Calculated properties

| Crystal | Case | Functional | Remark | Result |
|---|---|---|---|---|
| amorphous InGaZnO_x (In/Ga/Zn molar ratio 3/2/1) | In atom (bonded to 6 O; 2.74 Å from the defect) at interstitial H (charge -1; as a hydroxyl; nearest metals In at 2.6 Å, In at 2.6 Å, Ga at 2.7 Å, In at 2.7 Å and Ga at 3.0 Å) | r2SCAN | such values missed their lab check, which had only other elements; a learned potential made the glass; it may ionize in a larger cell; metals trap two of the electrons, and in HSE06 such forms are almost never as stable as charge +1 | quadrupole coupling C_Q of ¹¹⁵In -127 MHz; field-gradient asymmetry η 0.57 |
| amorphous InGaZnO4 (cooled at 3 K/ps) | In atom (bonded to 5 O; to 6 O without the defect; 2.00 Å from the defect) at an O vacancy (charge +2; the missing O was bonded to 2 In and 1 Ga; nearest metals In at 2.0 Å, Ga at 2.1 Å, Ga at 2.5 Å, In at 2.7 Å and Ga at 3.3 Å) | r2SCAN | such values missed their lab check, which had only other elements; a learned potential made the glass | quadrupole coupling C_Q of ¹¹⁵In 324 MHz; field-gradient asymmetry η 0.48 |
| amorphous InGaZnO_x (In/Ga/Zn molar ratio 5/1/6) | In atom (bonded to 4 O; 3.92 Å from the defect) at an O vacancy with one H 2.7 Å away (charge -1; as H on metal; the missing O was bonded to 1 In, 1 Ga and 1 Zn; the metals nearest to the vacant site are Ga at 1.6 Å, Zn at 1.7 Å, In at 2.3 Å, Zn at 3.2 Å and Zn at 3.7 Å) | HSE06 on r²SCAN geometries | such values missed their lab check, which had only other elements; a learned potential made the glass; it may ionize in a larger cell; metals trap two of the electrons, and in HSE06 such forms are almost never as stable as charge +1; the sign means little, as η is near 1 | quadrupole coupling C_Q of ¹¹⁵In 275 MHz |
| amorphous ternary oxide containing indium and gallium in a mole ratio of 3 to 1 | In atom (bonded to 5 O; 2.85 Å from the defect) at interstitial H (charge -1; as a hydroxyl; nearest metals In at 2.6 Å, In at 2.6 Å, In at 2.9 Å, In at 3.2 Å and In at 3.5 Å) | LAK on r²SCAN geometries | such values missed their lab check, which had only other elements; a learned potential made the glass; metals trap two of the electrons, and in HSE06 such forms are almost never as stable as charge +1; the sign means little, as η is near 1 | quadrupole coupling C_Q of ¹¹⁵In 244 MHz |
| amorphous InGaZnO_x (In/Ga/Zn molar ratio 3/1/1) | In atom (bonded to 5 O; 3.70 Å from the defect) at an O vacancy holding one H (charge -1; as H on metal; the missing O was bonded to 2 In and 2 Zn; nearest metals Zn at 1.9 Å, In at 2.2 Å, In at 2.3 Å, Zn at 2.3 Å and Zn at 3.0 Å) | r2SCAN | such values missed their lab check, which had only other elements; a learned potential made the glass; it may ionize in a larger cell; metals trap two of the electrons, and in HSE06 such forms are almost never as stable as charge +1 | quadrupole coupling C_Q of ¹¹⁵In 238 MHz; field-gradient asymmetry η 0.68 |
| amorphous ternary oxide containing indium and zinc in a mole ratio of 2 to 1 | In atom (bonded to 6 O; to 5 O without the defect; 2.76 Å from the defect) at interstitial H (charge -1; as a hydroxyl; nearest metals In at 2.6 Å, In at 2.8 Å, In at 2.8 Å, In at 2.8 Å and In at 3.2 Å) | r2SCAN | such values missed their lab check, which had only other elements; a learned potential made the glass; it may ionize in a larger cell; metals trap two of the electrons, and in HSE06 such forms are almost never as stable as charge +1; includes a lasting rearrangement of the glass; the sign means little, as η is near 1 | quadrupole coupling C_Q of ¹¹⁵In -111 MHz; field-gradient asymmetry η 0.98 |
| amorphous ternary oxide containing indium and gallium in a mole ratio of 1 to 2 | In atom (neighbours O at 2.10, 2.10, 2.14 and 2.16 Å; H at 1.86 Å; nearest metal In at 3.10 Å; 1.86 Å from the defect) at interstitial H (charge -1; as H on metal; nearest metals In at 1.9 Å, In at 2.0 Å, Ga at 3.2 Å, Ga at 3.2 Å and In at 3.5 Å) | r2SCAN | such values missed their lab check, which had only other elements; a learned potential made the glass; usually not the lowest form at this charge; includes a lasting rearrangement of the glass | quadrupole coupling C_Q of ¹¹⁵In -214 MHz; field-gradient asymmetry η 0.62 |
| amorphous ternary oxide containing indium and zinc in a mole ratio of 1 to 3 | In atom (bonded to 5 O; to 6 O without the defect; 2.57 Å from the defect) at an O vacancy (charge 0; the missing O was bonded to 1 In and 3 Zn; nearest metals Zn at 1.6 Å, Zn at 1.8 Å, Zn at 1.8 Å, In at 2.6 Å and Zn at 3.1 Å) | r2SCAN | such values missed their lab check, which had only other elements; a learned potential made the glass | quadrupole coupling C_Q of ¹¹⁵In 147 MHz; field-gradient asymmetry η 0.12 |
| amorphous ternary oxide containing indium and gallium in a mole ratio of 2 to 1 | In atom (bonded to 6 O; 3.77 Å from the defect) at an O vacancy (charge +2; the missing O was bonded to 1 In and 2 Ga; nearest metals Ga at 2.1 Å, Ga at 2.2 Å, In at 2.3 Å, Ga at 3.2 Å and In at 3.5 Å) | HSE06 on r²SCAN geometries | such values missed their lab check, which had only other elements; a learned potential made the glass | quadrupole coupling C_Q of ¹¹⁵In 186 MHz |
| amorphous In-Ga-Zn oxide (In:Ga:Zn = 4:1:1) | In atom (bonded to 6 O at 2.12 to 2.41 Å), defect-free, quenched sample 7 | r²SCAN with semicore states | such values missed their lab check, which had only other elements; a learned potential made the glass | quadrupole coupling C_Q of ¹¹⁵In 145 MHz |
| amorphous ternary oxide containing indium and gallium in a mole ratio of 1 to 1 | In atom (with a share of the trapped electrons; neighbours O at 2.15, 2.17, 2.18 and 2.23 Å; nearest metal In at 2.96 Å; 3.28 Å from the defect) at interstitial H (charge -1; as a hydroxyl; nearest metals Ga at 2.4 Å, In at 2.5 Å, In at 2.6 Å, Ga at 3.1 Å and In at 3.2 Å) | r2SCAN | such values missed their lab check, which had only other elements; a learned potential made the glass; metals trap two of the electrons, and in HSE06 such forms are almost never as stable as charge +1; includes a lasting rearrangement of the glass | quadrupole coupling C_Q of ¹¹⁵In 184 MHz; field-gradient asymmetry η 0.28 |
| amorphous ternary oxide containing indium and zinc in a mole ratio of 1 to 1 | In atom (bonded to 5 O; to 6 O without the defect; 2.31 Å from the defect) at an O vacancy (charge 0; the missing O was bonded to 3 In; nearest metals In at 2.0 Å, In at 2.3 Å, In at 2.6 Å, Zn at 3.2 Å and Zn at 3.3 Å) | LAK on r²SCAN geometries | such values missed their lab check, which had only other elements; a learned potential made the glass; it may ionize in a larger cell | quadrupole coupling C_Q of ¹¹⁵In 226 MHz |
| amorphous ternary oxide containing indium and gallium in a mole ratio of 1 to 5 | In atom (bonded to 5 O; 3.53 Å from the defect) at an O vacancy holding two H (charge +2; as one H on metal and a hydroxyl; the missing O was bonded to 3 Ga; nearest metals Ga at 1.8 Å, Ga at 2.1 Å, Ga at 2.1 Å, Ga at 3.1 Å and Ga at 3.6 Å) | LAK on r²SCAN geometries | such values missed their lab check, which had only other elements; a learned potential made the glass; the sign means little, as η is near 1 | quadrupole coupling C_Q of ¹¹⁵In 272 MHz |
| amorphous In-Zn oxide (In:Zn = 1:2) | In atom (bonded to 5 O; 3.23 Å from the defect) at interstitial H (charge +1; as a hydroxyl; nearest metals Zn at 2.3 Å, In at 2.7 Å, Zn at 2.8 Å, In at 2.9 Å and Zn at 3.0 Å) | r2SCAN | such values missed their lab check, which had only other elements; a learned potential made the glass; includes a lasting rearrangement of the glass | quadrupole coupling C_Q of ¹¹⁵In 227 MHz; field-gradient asymmetry η 0.70 |
| amorphous In-Ga-Zn oxide (In:Ga:Zn = 10:1:1) | In atom (bonded to 6 O; 3.41 Å from the defect) at interstitial H (charge -1; as H on metal; nearest metals Zn at 1.8 Å, In at 1.9 Å, In at 2.9 Å, In at 3.3 Å and In at 3.4 Å) | LAK on r²SCAN geometries | such values missed their lab check, which had only other elements; a learned potential made the glass; the structure isn't a minimum in HSE06; usually not the lowest form at this charge | quadrupole coupling C_Q of ¹¹⁵In -197 MHz |
| amorphous InGaZnO_x (In/Ga/Zn molar ratio 2/3/1) | In atom (bonded to 5 O; 3.22 Å from the defect) at interstitial H (charge +1; as a hydroxyl; nearest metals Ga at 2.3 Å, Zn at 2.5 Å, In at 2.6 Å, Ga at 3.0 Å and In at 3.2 Å) | HSE06 on r²SCAN geometries | such values missed their lab check, which had only other elements; a learned potential made the glass; the sign means little, as η is near 1 | quadrupole coupling C_Q of ¹¹⁵In -134 MHz |
| amorphous In-Ga-Zn oxide (In:Ga:Zn = 2:1:1) | In atom (bonded to 6 O at 2.12 to 2.30 Å), defect-free, quenched sample 8 | LAK on r²SCAN geometries | such values missed their lab check, which had only other elements; a learned potential made the glass | quadrupole coupling C_Q of ¹¹⁵In -96 MHz |
| amorphous InGaZnO_x (In/Ga/Zn molar ratio 2/1/2) | In atom (bonded to 6 O at 2.06 to 2.27 Å), defect-free, quenched sample 5 | LAK on r²SCAN geometries | such values missed their lab check, which had only other elements; a learned potential made the glass | quadrupole coupling C_Q of ¹¹⁵In 194 MHz |
| amorphous InGaZnO_x (In/Ga/Zn molar ratio 1/1/2) | In atom (with a share of the trapped electrons; neighbours O at 2.12, 2.16, 2.30 and 2.32 Å; nearest metal Ga at 2.66 Å; 1.63 Å from the defect) at an O vacancy holding one H (charge -1; as H on metal; the missing O was bonded to 1 In, 1 Ga and 2 Zn; nearest metals In at 1.6 Å, Ga at 1.6 Å, Zn at 2.5 Å, Ga at 2.9 Å and Zn at 2.9 Å) | HSE06 on r²SCAN geometries | such values missed their lab check, which had only other elements; a learned potential made the glass; metals trap two of the electrons, and in HSE06 such forms are almost never as stable as charge +1; the sign means little, as η is near 1 | quadrupole coupling C_Q of ¹¹⁵In 207 MHz; field-gradient asymmetry η 0.85 |
| amorphous ternary oxide containing indium and zinc in a mole ratio of 1 to 5 | In atom (bonded to 6 O; 3.77 Å from the defect) at interstitial H (charge -1; as H on metal; nearest metals Zn at 1.7 Å, Zn at 1.7 Å, Zn at 1.7 Å, Zn at 3.3 Å and Zn at 3.4 Å) | HSE06 on r²SCAN geometries | such values missed their lab check, which had only other elements; a learned potential made the glass; usually not the lowest form at this charge | quadrupole coupling C_Q of ¹¹⁵In 187 MHz |
| amorphous InGaZnO_x (In/Ga/Zn molar ratio 1/4/1) | In atom (bonded to 5 O at 2.07 to 2.17 Å), defect-free, quenched sample 5 | r²SCAN with semicore states | such values missed their lab check, which had only other elements; a learned potential made the glass | quadrupole coupling C_Q of ¹¹⁵In -218 MHz |
| amorphous InGaZnO_x (In/Ga/Zn molar ratio 2/1/3) | In atom (bonded to 5 O; to 6 O without the defect; 2.36 Å from the defect) at interstitial H (charge -1; as a hydroxyl; nearest metals Zn at 2.2 Å, In at 2.4 Å, In at 2.6 Å, Zn at 2.7 Å and Zn at 2.8 Å) | r2SCAN | such values missed their lab check, which had only other elements; a learned potential made the glass; it may ionize in a larger cell; metals trap two of the electrons, and in HSE06 such forms are almost never as stable as charge +1 | quadrupole coupling C_Q of ¹¹⁵In -133 MHz; field-gradient asymmetry η 0.75 |
| In2O3 in the amorphous state | In atom (neighbours O at 2.06, 2.08 and 2.14 Å; H at 1.82 Å; nearest metal In at 3.33 Å; 1.82 Å from the defect) at an O vacancy holding two H (charge 0; as two H on metals; the missing O was bonded to 3 In; nearest metals In at 2.2 Å, In at 2.3 Å, In at 2.4 Å, In at 3.2 Å and In at 3.2 Å) | r2SCAN | such values missed their lab check, which had only other elements; a learned potential made the glass; the sign means little, as η is near 1 | quadrupole coupling C_Q of ¹¹⁵In -268 MHz; field-gradient asymmetry η 0.93 |
| amorphous InGaZnO_x (In/Ga/Zn molar ratio 3/1/2) | In atom (bonded to 6 O; 3.05 Å from the defect) at an O vacancy with one H 3.6 Å away (charge -1; as H on metal; the missing O was bonded to 3 In and 1 Ga; the metals nearest to the vacant site are Zn at 1.5 Å, Ga at 1.6 Å, In at 2.5 Å, Zn at 2.8 Å and Zn at 3.5 Å) | HSE06 on r²SCAN geometries | such values missed their lab check, which had only other elements; a learned potential made the glass; it may ionize in a larger cell; metals trap two of the electrons, and in HSE06 such forms are almost never as stable as charge +1 | quadrupole coupling C_Q of ¹¹⁵In 274 MHz |